Q: What does hybrid DFT (HSE06) give for a neutral Ga-on-As antisite (next to 3 B) in InGaB2As4 (P1) (32-atom cell, from the pure elements) (remark: doubtful: it includes the strain energy of another functional's geometry)?
A: The formation energy E_f is 1.79 eV.

Task: estimate the DFT (r2SCAN) result for a neutral Al vacancy (site 2 of 2) in Fe2GaAl (Pm-3m) (32-atom cell, from the pure elements).
Answer: formation energy E_f 0.17 eV

Q: What does DFT (r2SCAN) give for the V(Sn)^0 defect (next to 3 Ge and 1 Sn) in hexagonal ordered Sn0.5Ge0.25Si0.25 (P-6m2) (32-atom cell, chemical potentials of the pure elements)?
A: The formation energy E_f is 2.74 eV.

Q: What does DFT (r2SCAN) give for the Ta(In)^0 defect in orthorhombic indium tantalate (InTaO4) (Pnc2) (24-atom cell, chemical potentials of the pure elements)?
A: The formation energy E_f is -0.51 eV.